| Compound | Space group | Case | Functional | Paramagnet's gap by DMFT [eV] | Paramagnet's largest lasting local moment along one axis by DMFT [μB] | Largest instantaneous local moment along one axis by DMFT [μB] |
|---|---|---|---|---|---|---|
| Mn4Hg | I4/m | double counting: fixed, bands: pbesol, kelvin: 600 | PBEsol+DMFT at 600 K with a fixed double counting, paramagnetic | 0.0 | 3.57 | 3.71 |
| NbFeGe | P4/nmm | double counting: fixed, bands: pbesol, kelvin: 600 | PBEsol+DMFT at 600 K with a fixed double counting, paramagnetic | 0.0 | 1.74 | 2.29 |